Simulation summary

Ga(SH)S (space group Pna21, orthorhombic), (100) surface; r2SCAN; surface energy 0.3 J/m2
Co2Si (space group Pnma), (210) surface; r2SCAN; surface energy 2.1 J/m2
chalcopyrite ZGP, (101) surface; r2SCAN; surface energy 0.9 J/m2
MgSb2(PO4)2(OH)2 (space group P1, triclinic), (1-11) surface; r2SCAN (remark: may be polar); surface energy 0.6 J/m2
Co5Al4Si (space group P4/mmm, tetragonal), (001) surface; r2SCAN; surface energy 2.6 J/m2
ordered CuGaTe1.5Se0.5 (space group C2, monoclinic), (110) surface; r2SCAN+rVV10; surface energy 0.6 J/m2
barium pernitride (space group C2/c, monoclinic), (20-3) surface; PBEsol; surface energy 0.6 J/m2
Na2MnTiS4 (space group P2/m, monoclinic), (111) surface; r2SCAN; surface energy 0.3 J/m2
λ-WFe2, (10-13) surface; r2SCAN; surface energy 2.9 J/m2
Ni2Ga (space group P63/mmc), (21-31) surface, no spin; r2SCAN; surface energy 2.0 J/m2
Tl2HgSnS4 (space group I-42m, tetragonal), (100) surface; r2SCAN; surface energy 0.2 J/m2
cobalt aluminum oxide (space group Fd-3m, cubic), (311) surface; r2SCAN (remark: may be polar); surface energy 1.9 J/m2